Computed values

With r²SCAN+rVV10, we obtain for Ge1 Mg1 O6 Te1 [P42nm] a modulus of rigidity (G) of 119 GPa and a Young's modulus of elasticity of 298 GPa. Calculations on Bi1 Sb1 Se2 Te1 [R3m] with r²SCAN+rVV10 yield a formation energy of -0.32 eV atom⁻¹.